DFT results

1. SnSi5 in Imm2, -1.5% uniaxial strain along [001]: DFT-PBEsol longest distance from Sn to its first shell of neighbours 2.585 Å, mean transverse strain 0.451 %